{"compound": "monoclinic HfO2", "space_group": "P21/c", "system": "interstitial Fe, charge +3, spin 3/2, about Ci symmetry, nucleus: Hf with 7 O at 2.02 to 2.24 Å and 1 Fe at 2.59 Å, 2.59 Å from the atom with the most spin, mean of 2 alike", "method": "DD-PBE0 on HSE06 geometries", "remark": "hardly checked against measurements for such a metal; the isotropic part lacks core polarization", "¹⁷⁷Hf isotropic hyperfine parameter a_iso [MHz]": -2.18, "¹⁷⁷Hf anisotropic hyperfine parameter b (A∥ = a + 2b) [MHz]": -0.19}
{"compound": "bare RuAl(110)", "system": "C atom (bonded to 3 H and N; one of 6 alike) of intact adsorbed HfCp(NMe2)3, coverage 1.00 per nm²", "method": "PBEsol ΔSCF on r²SCAN+rVV10 geometries", "remark": "its lab check passed, but had no case like this; partly dissociated, with a bond stretched by over 18%; at best metastable, as a reacted form is lower", "C 1s BE (vs. EF, one-point calibration to experiment) [eV]": 285.44}
{"compound": "clean Si(100)-p(2×2) surface with asymmetric dimers", "system": "surface Si atom (bonded to 3 Si, and to B of the adsorbate; 0.3 Å below the adsorbate-free surface's top heavy atom) beside intact adsorbed BH3, areal coverage of 0.85 per square nanometer", "method": "r²SCAN+rVV10", "remark": "partly dissociated, with a bond stretched by over 18%", "lower end of the Si–Si bond-length range [Å]": 2.34, "longest Si–Si bond length [Å]": 2.36, "length of the Si-B bond to the adsorbed species [Å]": 2.03}
{"compound": "H interstitial in amorphous In-Ga-Zn-O (In:Ga:Zn = 3:1:2)", "method": "r²SCAN", "remark": "a learned potential made the glass; not checked against measurements; the RPA puts such levels lower in energy", "standard deviation over sites of the (+1/-1) transition level (only hydride configurations counted for charge -1) [eV]": 0.22}
{"compound": "isolated In adatom on an unsupported hBN monolayer", "method": "HSE06", "remark": "such sites, shapes and spins missed their lab check", "N_↑ − N_↓ (q = +1) [μB]": 0.0, "d_min(In–N) in charge state +1 [Å]": 2.88, "Bader charge of the In atom in charge state +1 [e]": 0.83, "N_↑ − N_↓ (q = 0) [μB]": 1, "N_↑ − N_↓ (q = -1) [μB]": 2}
{"compound": "Ge–Ge bond scission by aqueous OH⁻ in GeH(SiH3)2-GeH3 (SiGe cluster model)", "system": "3 additional explicit water molecules, 1 M etchant, direct pathway without adduct formation", "method": "LC-ωPBE-D3(BJ)/SMD//B3LYP-D4", "remark": "this method missed its lab check; ωB97M-V's barriers for Ge and SiGe are far above those from measured etch rates", "overall free-energy barrier ΔG‡ (25 °C, largest climb from the reactants or any earlier minimum) [kJ mol⁻¹]": 127.3, "log10 of the Eyring rate constant per bond (s⁻¹) at 25 °C and 1 M etchant": -9.5}
{"compound": "gaseous RhCp⁻", "system": "quartet, anion of: (cyclopentadienyl)rhodium", "method": "r²SCAN-D4//ωB97X-D3(BJ)", "remark": "the doublet is spin-contaminated, so the true gap may differ much", "relative electronic energy of the doublet state (quartet = 0) [eV]": 0.43}
{"compound": "amorphous SiO2 with 4.1 Si-CH3 groups/nm²", "system": "C atom (in C2H6In; bonded to 3 H and In; one of 2 alike) of reacted InMe3 (split into C2H6In (on O) and CH3 (on Si)), areal coverage of 0.69 per square nanometer", "method": "PBEsol ΔSCF on r²SCAN+rVV10 geometries", "remark": "not checked against measurements; one small patch, and a learned potential made the glass; other products may be lower", "C 1s binding energy shift with respect to C bound to 3 H and one In in gaseous trimethylindium [eV]": -0.20}
{"compound": "F on O's site in amorphous In-Ga-Zn oxide (In:Ga:Zn = 5:1:6)", "system": "at an O site originally bonded to Zn at 2.02 Å, Zn at 2.03 Å, In at 2.17 Å, In at 2.19 Å", "method": "HSE06", "remark": "a learned potential made the glass; not checked against measurements; one site in one model", "trap depth Ec − Et (1+/1-) [eV]": -0.66}
{"compound": "amorphous InGaZnO4 of low density (5.53 g/cm³)", "system": "Ga atom (bonded to 5 O; 2.63 Å from the defect) at interstitial H (charge +1; as a hydroxyl; nearest metals In at 2.6 Å, Ga at 2.6 Å, In at 3.0 Å, Ga at 3.0 Å and Zn at 3.5 Å)", "method": "r²SCAN", "remark": "not checked against measurements; a learned potential made the glass; includes a lasting rearrangement of the glass; without the cell's charged background, about 0.2 eV higher per unit of positive charge; with the core hole its sign may differ", "initial-state contribution to the Ga 1s binding energy shift from the average over Ga atoms in the defect-free film [eV]": -0.35, "Ga 1s binding energy shift in the initial-state approximation, relative to the same atom without the defect [eV]": 0.01}
{"compound": "the reaction CHC* → C2* + H* on Si-terminated Mo3Si(110)", "method": "harmonic transition-state theory on RPBE//rev-vdW-DF2", "log10 of the forward rate constant in s⁻¹ at 200 °C": 3.7, "log10 of the forward rate constant in s⁻¹ at 300 °C": 5.4, "log10 of the forward rate constant in s⁻¹ at 400 °C": 6.6, "log10 of the site-normalized backward rate constant in s⁻¹ at unit coverages, 300 °C": 9.8}
{"compound": "high-temperature LaIr2Si2", "system": "r2SCAN-relaxed structure", "method": "r²SCAN + SOC + Boltzmann transport with a constant mean free path", "remark": "the same calculation in r2SCAN missed its lab check; so anisotropic that a polycrystal's value can lie far from the mean", "ordinary Hall coefficient R0 at 295 K in a weak field parallel to a (negative for electron-like carriers) [×10⁻¹⁰ m³/C]": 2.06, "low-field ordinary Hall coefficient RH at 295 K for B ∥ c [×10⁻¹⁰ m³/C]": 0.483, "low-field ordinary Hall constant at 295 K, averaged over field directions (positive if hole-like) [×10⁻¹⁰ m³/C]": 1.53}
{"compound": "hexagonal La2O3", "space_group": "P-3m1", "system": "Sn on La's site", "method": "HSE06", "remark": "this method missed its lab check", "highest stable charge state [e]": 1, "minimum stable charge q_min [e]": -1}
{"compound": "layered hexagonal (held flat) GaN with compensating vacancies on 4.17% of the cation sites and compensating vacancies on 4.17% of the N sites", "system": "supercell of Ga46N46, σij = 0 for all components", "method": "LDA", "a-axis lattice parameter [Å]": 3.287, "c-axis length [Å]": 4.657}
{"compound": "gas-phase dissociation NHSiMe3 → (CH3)3SiN + H", "system": "parent molecule: trimethylsilylaminyl radical", "method": "ωB97M-V//ωB97X-D3(BJ)", "remark": "not checked against measurements", "BDE(0 K) [eV]": 4.07}
{"compound": "gaseous Ta(O)H⁺", "system": "doublet, cation of: hydridooxotantalum", "method": "ωB97X-D3(BJ)", "remark": "a ground state's spin is unsure", "Hirshfeld charge on Ta [e]": 1.26, "Hirshfeld charge on O [e]": -0.23, "Hirshfeld charge on H [e]": -0.03, "Hirshfeld Nα − Nβ for the Ta atom": 1.02, "Hirshfeld Nα − Nβ for the O atom": -0.02, "Hirshfeld Nα − Nβ for the H atom": 0.00}